Calculations on YNi4PSe4 (P3) with r2SCAN+rVV10 yield a density of 5.87 g/cm³, a formation energy with respect to competing phases of 56 meV/atom, a cohesive energy of the solid of 4.65 eV/atom and a D(E_F) of 0.43 per eV per atom.

With r2SCAN+rVV10, we obtain for Co3AsP (P21/m) a density of 7.87 g/cm³, a formation energy with respect to competing phases of 36 meV/atom, a cohesive energy of the solid of 4.65 eV/atom and a D(E_F) of 0.44 per eV per atom.

Calculations on HfWRu (I4/mmm) with r²SCAN yield a density of 15.50 g/cm³, a formation energy with respect to competing phases of 185 meV/atom, a cohesive energy of the solid of 7.27 eV/atom and a D(E_F) of 0.31 per eV per atom.

Calculations on Co2Ni4B (I4/mmm) with r²SCAN yield a density of 8.84 g/cm³, a formation energy with respect to competing phases of 99 meV/atom, a cohesive energy of the solid of 4.94 eV/atom and a D(E_F) of 0.73 per eV per atom.

Calculations on CaAlSn (P63/mmc) with r²SCAN yield a density of 3.97 g/cm³, a cohesive energy of the solid of 3.47 eV/atom and a D(E_F) of 0.111 per eV per atom.

Calculations on BeAl2GeN4 (Pc) with r²SCAN yield a density of 4.04 g/cm³, a formation energy with respect to competing phases of 18 meV/atom and a cohesive energy of the solid of 5.42 eV/atom.

With r2SCAN+U, we obtain for Ni2Ga2O5 (C2/m) a density of 6.26 g/cm³ and a formation energy with respect to competing phases of 21 meV/atom.

With r²SCAN, we obtain for V2FeIr (Ama2) a density of 10.99 g/cm³, a cohesive energy of the solid of 5.66 eV/atom and a D(E_F) of 0.984 per eV per atom.

With r2SCAN+rVV10, we obtain for MgMn2Rh2P4 (Cmcm) a density of 5.71 g/cm³, a formation energy with respect to competing phases of 121 meV/atom, a cohesive energy of the solid of 4.46 eV/atom and a D(E_F) of 0.18 per eV per atom.

Calculations on MgPNS2 (I-4) with r2SCAN+rVV10 yield a density of 2.30 g/cm³, a formation energy with respect to competing phases of 89 meV/atom and a cohesive energy of the solid of 4.15 eV/atom.

With r²SCAN, we obtain for ScGeBO5 (P63/mmc) a density of 3.98 g/cm³, a formation energy with respect to competing phases of 283 meV/atom and a cohesive energy of the solid of 5.98 eV/atom.

With r²SCAN, we obtain for TiVCrC (P4/nmm) a density of 5.71 g/cm³, a formation energy with respect to competing phases of 100 meV/atom, a cohesive energy of the solid of 5.54 eV/atom and a D(E_F) of 0.40 per eV per atom.

With r²SCAN, we obtain for YGa3O6 (P63/mmc) a density of 6.51 g/cm³, a formation energy with respect to competing phases of 335 meV/atom and a cohesive energy of the solid of 5.21 eV/atom.

With r2SCAN+rVV10, we obtain for ordered K0.5Na0.5Mn2AsTe (Amm2) a density of 4.53 g/cm³, a formation energy with respect to competing phases of 29 meV/atom and a cohesive energy of the solid of 3.38 eV/atom.

Calculations on Cs2Au3 (Immm) with r²SCAN yield a density of 8.96 g/cm³, a formation energy with respect to competing phases of -1 meV/atom, a cohesive energy of the solid of 2.67 eV/atom and a D(E_F) of 0.20 per eV per atom.

Calculations on Ba2CuO2(BO3) (Pnma) (spin-paired calculation) with r²SCAN yield a density of 4.96 g/cm³ and a cohesive energy of the solid of 5.52 eV/atom.